When Bi substituting for Ge (site 2 of 2) in CaMgGe2Si2 (R3m) (1 in 8) is calculated with PBEsol, the lattice constant a is 3.861 Å, the lattice constant c is 30.26 Å, the mean distance from the doped site to its 3 nearest neighbours is 2.727 Å and the change in volume per atom is 3.570 %.

When the (11-20) face of ordered Cs0.5Na0.5F (R-3m) (9.5 Å thick) is calculated with r2SCAN, the electron affinity is 0.45 eV.